At the harmonic transition-state theory on optB88-vdW//rev-vdW-DF2 level, the reaction AlH3(N(CH3)3)* → AlH3* + N(CH3)3* on Al-terminated γ-TiAl(110) precovered with 8.8 CH3 per nm² (surface cell area 1.37 nm²) (remark: the same calculation in rev-vdW-DF2 missed its lab check on clean surfaces' barriers; the surface itself rearranges; the layer rearranges into a lower form than its reference; it may split as it lands; counts from the reactant's rearranged layer; the search may have missed a lower arrangement of the layer; may include a further rebuilding of the surface; the layer is metastable; only an estimate, as no saddle converged; may be too fast, as any rise to the separated fragments isn't counted) shows a log10 of the forward rate coefficient in s⁻¹ at 200 °C of 7.9, a log10 of the forward rate coefficient in s⁻¹ at 300 °C of 9.0 and a log10 of the forward rate coefficient in s⁻¹ at 400 °C of 9.8.
At the harmonic transition-state theory on optB88-vdW//rev-vdW-DF2 level, the reaction AlH3(N(CH3)3)* → AlH2(N(CH3)3)* + H* on Al-terminated RuAl(100) precovered with 3.1 (Cp) per nm² (surface cell area 1.61 nm²) (remark: the same calculation in rev-vdW-DF2 missed its lab check on clean surfaces' barriers; may be too fast, as any rise to the separated fragments isn't counted) shows a log10 of the forward rate coefficient in s⁻¹ at 200 °C of 1.3, a log10 of the forward rate coefficient in s⁻¹ at 300 °C of 3.5, a log10 of the forward rate coefficient in s⁻¹ at 400 °C of 5.1 and a log10 of the reactive sticking coefficient at 300 °C, neglecting site blocking by the layer of -4.7.
At the harmonic transition-state theory on r2SCAN+rVV10//rev-vdW-DF2 level, the surface reaction SiFI2* → SiI2* + F* over ZrSi2(021), Si-terminated, axes c < a < b (remark: the same calculation in rev-vdW-DF2 missed its lab check on barriers) shows a log10 of the forward rate coefficient in s⁻¹ at 200 °C of 2.7, a log10 of the forward rate coefficient in s⁻¹ at 300 °C of 4.4, a log10 of the forward rate coefficient in s⁻¹ at 400 °C of 5.6 and a log10 of the reverse reaction rate per site in s⁻¹ at unit coverages and 300 °C of 2.1.
At the harmonic transition-state theory on RPBE//rev-vdW-DF2 level, the reaction Al(C2H5)3* → Al(C2H5)2* + C2H5* on Al-terminated Al3Ta(110) precovered with 5.7 Br per nm² (1.4 nm² cell) (remark: an adsorbed state may be short-lived; the barrier may be far too high, as the path may not begin at the reactant's lowest pose; the layer rearranges into a higher form than its reference, and a lower one may exist; only an estimate, as no saddle converged; may be too fast, as any rise to the separated fragments isn't counted; the reactant is unbound in this method, so this means little) shows a log10 of the forward rate coefficient in s⁻¹ at 200 °C of 11.6, a log10 of the forward rate coefficient in s⁻¹ at 300 °C of 11.9 and a log10 of the forward rate coefficient in s⁻¹ at 400 °C of 12.1.
At the harmonic transition-state theory on RPBE//rev-vdW-DF2 level, Si2H6* dissociation to SiH3SiH2* and H* on NiSi(010) with mixed Ni/Si termination (indexed with b < a < c) (remark: an adsorbate has partly split; further bonds break past the saddle) shows a log10 of the forward rate coefficient in s⁻¹ at 200 °C of 11.0, a log10 of the forward rate coefficient in s⁻¹ at 300 °C of 11.4 and a log10 of the forward rate coefficient in s⁻¹ at 400 °C of 11.8.
At the harmonic transition-state theory on optB88-vdW//rev-vdW-DF2 level, the reaction Zr(N(CH3)2)4* → Zr(N(CH3)2)3* + N(CH3)2* on Al-terminated D023-ZrAl3(110) (remark: the same calculation in rev-vdW-DF2 missed its lab check on barriers) shows a log10 of the forward rate coefficient in s⁻¹ at 200 °C of 10.6, a log10 of the forward rate coefficient in s⁻¹ at 300 °C of 11.0, a log10 of the forward rate coefficient in s⁻¹ at 400 °C of 11.3, a log10 of the reverse reaction rate per site in s⁻¹ at unit coverages and 300 °C of 0.9 and a log10 γ at 300 °C, γ = reaction probability per gas-surface collision of 0.0.
At the harmonic transition-state theory on rev-vdW-DF2 level, the Mo((CH3)3CN)2(N(CH3)2)2* → Mo((CH3)3CN)2(N(CH3)2)* + N(CH3)2* step on Mo(110) with a preadsorbed CO layer of 4.6 nm⁻² (surface cell area 1.75 nm²) (remark: this method missed its lab check on clean surfaces' barriers; may be too fast, as any rise to the separated fragments isn't counted) shows a log10 of the forward rate coefficient in s⁻¹ at 200 °C of 5.8, a log10 of the forward rate coefficient in s⁻¹ at 300 °C of 7.1 and a log10 of the forward rate coefficient in s⁻¹ at 400 °C of 8.0.
At the harmonic transition-state theory on RPBE//rev-vdW-DF2 level, the reaction Al(CH3CH(CH2)CH3)(EtCp)* → Al(CH3CH(CH2)CH3)* + (EtCp)* on Al-terminated NiAl(100) (remark: an adsorbate's ring lies on the surface, and has nearly left its metal; no saddle, as the path falls straight to the products) shows a log10 of the forward rate coefficient in s⁻¹ at 200 °C of 12.0, a log10 of the forward rate coefficient in s⁻¹ at 300 °C of 12.2 and a log10 of the forward rate coefficient in s⁻¹ at 400 °C of 12.4.
At the harmonic transition-state theory on RPBE//rev-vdW-DF2 level, the reaction SiCH3* → CH3* + Si* on Mo/Si-terminated tetragonal MoSi2(110) shows a log10 of the forward rate coefficient in s⁻¹ at 200 °C of -1.1, a log10 of the forward rate coefficient in s⁻¹ at 300 °C of 1.2, a log10 of the forward rate coefficient in s⁻¹ at 400 °C of 2.8 and a log10 of the reverse reaction rate per site in s⁻¹ at unit coverages and 300 °C of 8.6.
According to harmonic transition-state theory on RPBE//rev-vdW-DF2, the reaction SiH3N(CH3)2* → SiH2N(CH3)2* + H* on Si-terminated Mo3Si(110) precovered with 3.7 PF3 per nm² (surface cell area 1.35 nm²) (remark: the layer rearranges into a higher form than its reference, and a lower one may exist; may be too fast, as any rise to the separated fragments isn't counted; the reactant is unbound in this method, so this means little) has a log10 of the forward rate coefficient in s⁻¹ at 200 °C of 12.4, a log10 of the forward rate coefficient in s⁻¹ at 300 °C of 12.6 and a log10 of the forward rate coefficient in s⁻¹ at 400 °C of 12.7.
According to harmonic transition-state theory on optB88-vdW//rev-vdW-DF2, the loss of one F atom from adsorbed RhF6 to the Rh(111) surface, leaving RhF5* and F*, at an aluminum precoverage of 11.9 atoms per nm² (surface cell area 1.01 nm²) (remark: the same calculation in rev-vdW-DF2 missed its lab check on clean surfaces' barriers; it may split as it lands; the search may have missed a lower arrangement of the layer; may be too fast, as any rise to the separated fragments isn't counted; further bonds break past the saddle) has a log10 of the forward rate coefficient in s⁻¹ at 200 °C of 12.0, a log10 of the forward rate coefficient in s⁻¹ at 300 °C of 12.0 and a log10 of the forward rate coefficient in s⁻¹ at 400 °C of 12.1.
According to harmonic transition-state theory on rev-vdW-DF2, CHN(C)CHCHN* → CHCHN* + CHNC* on Co/Si-terminated CoSi2(110) (remark: this method missed its lab check on barriers; the surface itself rearranges; the barrier may be far too high, as the path may not begin at the reactant's lowest pose) has a log10 of the forward rate coefficient in s⁻¹ at 200 °C of 6.3, a log10 of the forward rate coefficient in s⁻¹ at 300 °C of 7.6 and a log10 of the forward rate coefficient in s⁻¹ at 400 °C of 8.5.
According to harmonic transition-state theory on optB88-vdW//rev-vdW-DF2, surface I-transfer reaction between Al(CH3CH(CH2)CH3)2* and CuI* yielding Al(CH3CH(CH2)CH3)2I* and Cu* on Al/Cu-terminated η2-CuAl(001) (b < c < a) (remark: the same calculation in rev-vdW-DF2 missed its lab check on barriers) has a log10 of the site-normalized forward rate constant in s⁻¹ at unit coverages, 200 °C of 7.8, a log10 of the site-normalized forward rate constant in s⁻¹ at unit coverages, 300 °C of 8.7, a log10 of the site-normalized forward rate constant in s⁻¹ at unit coverages, 400 °C of 9.3 and a log10 of the reverse reaction rate per site in s⁻¹ at unit coverages and 300 °C of 11.2.
According to harmonic transition-state theory on RPBE//rev-vdW-DF2, the reaction TiCpCl3* + Si* → TiCpCl2* + SiCl* on Si/Ti-terminated C54-TiSi2(131) (axes a < b < c) (remark: the barrier may be too low, as DFT didn't follow the whole path) has a log10 of the site-normalized forward rate constant in s⁻¹ at unit coverages, 200 °C of 6.0, a log10 of the site-normalized forward rate constant in s⁻¹ at unit coverages, 300 °C of 7.1, a log10 of the site-normalized forward rate constant in s⁻¹ at unit coverages, 400 °C of 7.8 and a log10 of the reverse reaction rate per site in s⁻¹ at unit coverages and 300 °C of -0.3.
According to harmonic transition-state theory on RPBE//rev-vdW-DF2, the reaction Ir(cod)(Cp)* → Ir(cod)* + (Cp)* on Ir(111) precovered with 7.4 O per nm² (1.61 nm² cell, cod: 1,5-cyclooctadiene) (remark: DFT didn't follow the whole path; may be too fast, as any rise to the separated fragments isn't counted; the reactant is unbound in this method, so this means little) has a log10 of the forward rate coefficient in s⁻¹ at 200 °C of -11.4, a log10 of the forward rate coefficient in s⁻¹ at 300 °C of -7.0 and a log10 of the forward rate coefficient in s⁻¹ at 400 °C of -3.9.
According to harmonic transition-state theory on optB88-vdW//rev-vdW-DF2, the reaction H2* → 2 H* on Al-terminated Al3Ti(110) precovered with 3.6 N(CH3)2 per nm² (surface cell area 1.4 nm²) (remark: the same calculation in rev-vdW-DF2 missed its lab check on clean surfaces' barriers; DFT didn't follow the whole path) has a log10 of the forward rate coefficient in s⁻¹ at 200 °C of 5.1, a log10 of the forward rate coefficient in s⁻¹ at 300 °C of 6.1, a log10 of the forward rate coefficient in s⁻¹ at 400 °C of 6.8, a log10 of the reverse reaction rate per site in s⁻¹ at unit coverages and 300 °C of 2.5 and a log10 of the reactive sticking coefficient at 300 °C, neglecting site blocking by the layer of -5.6.